Compound  Case  Theory  Remark  Result
amorphous SrTiO3  reaction Ti-O + H2 → Ti-H + H-O of one molecule with one Ti-O bond, mean over 3 typical bonds  PBE0-D3(BJ) on r2SCAN+rVV10 geometries  the same calculation in r2SCAN+rVV10 missed its lab check on reaction energies; a learned potential made the glass; the search is unsure in glasses with a metal; reducing the cations instead may be far more favourable; at some sites the attacked bond doesn't fully break  reaction energy relative to the gas-phase molecule and the pristine glass (negative = exothermic) 0.96 eV
fluorinated monoclinic HfO2(-111), with 18.3 F per nm²  etch step *HfF4 + *O + HF(g) + HF(g) → *HfF4-F + *O-H + HF(g) (HF splitting its H-F bond over HfF4 and O, with a second HF as the proton's relay), at a site where one Hf atom starts bonded to O at 1.96, O at 1.98, O at 2.22, F at 2.01, F at 2.05, F at 2.14, F at 2.34 Å, 1.31 nm² cell  HSE06-D3(BJ)//r2SCAN+rVV10  not checked against measurements; an adsorbed atom ends beneath the surface; other bonds change too; the surface is metastable, as it has a lower form  best-site net reaction energy including product desorption, relative to the separated reactants -0.08 eV
Si₂H₆(a) → SiH₃SiH₂(a) + H(a) on Si-terminated Mo₃Si(110) predosed to a coverage of 7.4 Br atoms/nm²  1.35 nm² surface supercell  optB88-vdW//rev-vdW-DF2  not checked against measurements; the layer rearranges into a higher form than its reference, and a lower one may exist; an adsorbed state may be short-lived  energy change of the surface reaction, each species adsorbed on its own 0.39 eV
reaction Ir(C2H4)(Cp)* → Ir(C2H4)* + (Cp)* on Ir(100)  -  RPBE//rev-vdW-DF2  this method puts whole depositions too far uphill; an adsorbate's ring lies on the surface, and has nearly left its metal  energy change of the surface reaction, each species adsorbed on its own -0.89 eV